PBEsol on HSE06 geometries predicts that the Si-O pair (Si_Hf–O_i) in o-HfO2 (Pca21) (charge -1, spin 1/2, about C1 symmetry, nucleus: Hf with 7 O at 2.03 to 2.21 Å, 3.42 Å from the atom with the most spin) (remark: this charge is never the stable one; the electron may be partly the host's own; the isotropic part lacks core polarization) has an isotropic ¹⁷⁷Hf hyperfine coupling a of -8.41 MHz and an axial ¹⁷⁷Hf hyperfine coupling b (A∥ = a + 2b) of 1.47 MHz.